Simulation summary

1. intermetallic Y3RhNi (P21/m), (010) facet, film thickness 7.9 Å: r²SCAN+rVV10 surface energy 1.38 J/m2
2. D022-TiNi3, (100) facet, film thickness 7.1 Å: MEAM (force field) surface energy 2.34 J/m2
3. intermetallic IrSn4 (Ccce), (010) facet, film thickness 11.5 Å: PET-MAD-S 1.6 (machine-learned potential) surface energy 0.65 J/m2
4. intermetallic Ag2Al (P4/nmm), (100) facet, film thickness 4.3 Å: r²SCAN+SOC surface energy 1.06 J/m2
5. MgCd2STe2 (P3m1), (11-20) facet, film thickness 4.4 Å: DFT-PBEsol surface energy 0.25 J/m2
6. intermetallic RuRh2 (I4/mmm), (001) facet, film thickness 17.0 Å: r²SCAN+SOC surface energy 2.52 J/m2
7. intermetallic Sc5Co (C2/m), (100) facet, film thickness 10.1 Å: hybrid DFT (HSE06) (remark: doubtful: it includes the strain energy of another functional's geometry) surface energy 1.16 J/m2
8. rutile-type calcium dichloride, (101) facet, film thickness 6.9 Å: vdW-DF surface energy 0.39 J/m2
9. Fe2CoNi3 (P-3m1), (10-10) surface, 4.3 Å film: r²SCAN+SOC (remark: doubtful: it includes the strain energy of another functional's geometry) surface energy 2.40 J/m2
10. Mg2Si3O8 (C2/m), (110) facet, film thickness 14.2 Å: optB88-vdW (remark: doubtful: it includes the strain energy of another functional's geometry) surface energy 1.45 J/m2
11. Ag2ClBr (Fmm2), (110) facet, film thickness 8.1 Å: DFT-PBEsol surface energy 0.09 J/m2
12. intermetallic InGa2Sn (P4/nmm), (100) facet, film thickness 4.9 Å: TM (remark: doubtful: it includes the strain energy of another functional's geometry) surface energy 0.58 J/m2